compound; system; theory; remark; desorption energy (E_des) of the etch product [eV]
NiCl2(10-14) facet; reaction Ni(CH3)2* → Ni vacancy + Ni(CH3)2(g) at a top Ni atom (originally bonded to 5 Cl), 1.44 nm² cell; r2SCAN+rVV10; "not checked against measurements; another spin state is close in energy; includes a rearrangement of the surface"; 2.52
α-Al2O3 (0001), clean surface; reaction AlCl3(PMe3)* + 3 H* (on O) → Al vacancy holding 3 H + AlCl3(PMe3)(g) at a top Al atom (originally bonded to 3 O), 1.37 nm² cell; RPBE//r2SCAN+rVV10; "not checked against measurements; a state may be metastable"; 1.05